Computed values

compound, symmetry, system, method, volume per atom [Å3/atom]
ZrNb5C6, R32, at 3 GPa, SevenNet-l3i5 (machine-learned potential), 12